Calculated properties

DFT-PBEsol predicts that K2SbNbO6 in Pm ([100], [010] shear strain component = +3%) (remark: doubtful: it relaxed to a cell whose proportions differ from the given one's by over 8%) has an effective mass of electrons of 0.25 m_e.

LDA+U gives Ti2N2O in Cmc21 an effective mass of electrons of 0.90 m_e.

GLLB-SC gives BaPbHf2O6 in P4/mmm (at 5 GPa) an effective mass of electrons of 0.78 m_e.

PBE+D3(BJ) gives In2SeS in P-6m2 (ε = -1.5% along [11-20], all other strain components zero) (remark: doubtful: the differences between the cells may be largely numerical noise or rounding) an effective mass of electrons of 0.11 m_e.

RPBE predicts that SnGeSi4O12 in C2 has an effective mass of electrons of 0.82 m_e.

DFT (r2SCAN) gives NbLaO4 in Cmmm (at the lattice parameters of YNbO4) an effective mass of electrons of 0.80 m_e.

DFT (LDA) predicts that AlIn2Sc3N6 in C2/m ((001) in-plane biaxial strain of -1.5%) has an effective mass of electrons of 0.55 m_e.

DFT-PBE predicts that BiSbO4 in I41/a (at a pressure of 2.5 GPa) has an effective mass of electrons of 0.75 m_e.

DFT-PBEsol predicts that T2-Al2MgC2 ((11-20) in-plane biaxial strain of -0.8%) has an effective mass of electrons of 0.36 m_e.

DFT-PBEsol predicts that LiNaAsPN4 in I-4 (+0.75% uniaxial deformation along [001]) has an effective mass of electrons of 0.52 m_e.

DFT-PBEsol predicts that a 2D form of Sb4Se3Te3 (under an in-plane biaxial strain of +4.5%) (remark: doubtful: the gap is so narrow that the bands may be inverted) has an effective mass of electrons of 0.09 m_e.

PBE+D3 gives ZnK2H2Br2 in P4/mmm an effective mass of electrons of 0.52 m_e.

DFT-PBEsol predicts that HfSiO4 in P-3m1 has an effective mass of electrons of 0.81 m_e.

DFT-PBE predicts that 2H-WSe2 in P63/mmc ([1-100], [0001] shear strain component = +1.5%) (remark: doubtful) has an effective mass of electrons of 0.44 m_e.

DFT-PBE gives InYN2 in C2/m an effective mass of electrons of 0.08 m_e.

DFT (r2SCAN) gives MgZn4O5 in P3m1 an effective mass of electrons of 0.26 m_e.

DFT-PBE gives TiHfO4 in C2/m (-1.5% uniaxial deformation along [010]) an effective mass of electrons of 0.86 m_e.

DFT-PBEsol predicts that Ga2InLuO6 in P-3m1 has an effective mass of electrons of 0.28 m_e.

DFT (LDA) predicts that SbNi2AlO6 in R3 has an effective mass of electrons of 0.35 m_e.

rev-vdW-DF2 predicts that Mg2SiO4 in Fd-3m has an effective mass of electrons of 0.39 m_e.

DFT (LDA) predicts that fluorite TiO2 in Fm-3m has an effective mass of electrons of 0.64 m_e. When TiO2 (anatase, I41/amd) is measured, the electron mass is 1 m_e (single crystal).

rev-vdW-DF2 predicts that scheelite HfGeO4 (+3% biaxial strain in (001), no Poisson relaxation) (remark: doubtful) has an effective mass of electrons of 0.76 m_e.

DFT-PBEsol gives AlGaN2 in P3m1 (+2% biaxial strain in (0001), no Poisson relaxation) an effective mass of electrons of 0.22 m_e.

DFT-PBEsol gives SnCdO3 in C2/m ((100) in-plane biaxial strain of +2.4%) an effective mass of electrons of 0.21 m_e.

DFT (r2SCAN) predicts that VTaO5 in Pm (at a pressure of 10 GPa) has an effective mass of electrons of 1.36 m_e.

DFT (r2SCAN) gives InScYN3 in C2/m an effective mass of electrons of 0.44 m_e.

RPBE gives FeBi2ScO6 in R3 (remark: doubtful) an effective mass of electrons of 3.59 m_e.

DFT-PBEsol gives SrCeO3 in P3m1 (-3% biaxial strain in the (0001) plane, other dimensions held) (remark: doubtful) an effective mass of electrons of 8.72 m_e.

DFT-PBEsol gives ZrGeSi2O8 in C2/m an effective mass of electrons of 0.78 m_e.

DFT (LDA) predicts that GeSi4C5 in I-4m2 (+2.4% biaxial strain in (001), no Poisson relaxation) has an effective mass of electrons of 0.34 m_e.

vdW-DF-cx predicts that Sn3MgO4 in P4mm has an effective mass of electrons of 0.49 m_e.

DFT-PBEsol gives InGa3Al2N6 in Cm (+2% uniaxial strain along [100], other dimensions held) an effective mass of electrons of 0.18 m_e.